formula	space group	method	result
LaScSn	I4/mmm	DFT-r2SCAN	field gradient Vzz (La) -0.44 ×10²¹ V/m²; field gradient's asymmetry (La) 0.00; quadrupole coupling size (La) 2.22 MHz; highest NQR line (La) 0.475 MHz; field gradient Vzz (Sc) 0.73 ×10²¹ V/m²; field gradient's asymmetry (Sc) 0.62
Ba₅Mg₂Zn	Pbam	DFT-r2SCAN	states at the Fermi level 0.96 per eV per atom
Zn₂(SeO₃)F₂	Pnma	DFT-r2SCAN	elastic constant (C44) 37.7 GPa; elastic constant (C55) 36.9 GPa; elastic constant (C66) 47.4 GPa
Pd₈SnAs₂	P-1	DFT-r2SCAN	calculated band gap with spin-orbit coupling 0.00 eV
TiPdP	P-62m	DFT-r2SCAN	absorption of a small sphere in water (400 to 700 nm) 13 μm²/μm³; absorption of a small sphere in water (700 to 1350 nm) 4.6 μm²/μm³
LiCu₂AsS₄	I-42m	DFT-r2SCAN	electron mass (in the ab plane) 0.85 m_e; electron mass (along c) 5.8 m_e
ye'elimite (calcium sulfoaluminate)	I-43m	DFT-r2SCAN	electrons per atom (filled shells, Al 3p) 0.7; band centre from the valence band top (filled shells, Al 3p) -2.45 eV; electrons per atom (filled shells, S 3p) 1.2; band centre from the valence band top (filled shells, S 3p) -6.26 eV; electrons per atom (filled shells, O 2p) 5.2; band centre from the valence band top (filled shells, O 2p) -1.78 eV
Pd₂HfSn	P4/mmm	DFT-HSE06	calculated band gap 0.00 eV
Y₈AgGe₃Te₄	R-3m	r2SCAN+rVV10	mean interband ε2 from 800 to 2500 nm 14
KNiH₉C₂O₁₀	P-1	r2SCAN+U	bulk modulus 39 GPa
Ba₂AgBi	Fm-3m	r2SCAN+rVV10	gap slope with pressure -25.7 meV/GPa; calculated gap slope with log volume 0.80 eV; calculated least direct gap slope with log volume 0.86 eV; hydrostatic bulk modulus 31.2 GPa
CoNi₈Ir₂	C2/m	DFT-r2SCAN	nearest neighbours (Ni–Ni) 2.45 Å; nearest neighbours (Co–Ni) 2.46 Å; nearest neighbours (Ni–Ir) 2.49 Å